{"compound": "CaCu5-type YFe₅", "system": "La atom occupying an Y lattice site, 1 in 6", "method": "r²SCAN+rVV10", "density of states within about 0.4 eV of the Fermi level [states/eV per atom]": 0.784, "spin polarisation near the Fermi level [%]": -63.40, "net spin moment of the cell [μB]": 73.18, "largest spin moment on one atom [μB]": 2.812}